DFT results

Formula; Case; Theory; Remark; Interatomic distance between bonded In and C atoms [Å]; In(adsorbate)-Ge(surface) bond distance [Å]; z − z(top heavy atom of the adsorbate-free surface) [Å]
Ge(100)-(2×1), with one H on each dimer atom; "In atom (in C2H6In; bonded to 2 C, and to Ge of the surface) of reacted InMe3 (split into C2H6In (on Ge) and CH3 (on Ge)), coverage 0.78 per nm²"; r2SCAN+rVV10; other products may be lower; 2.17; 2.63; 2.7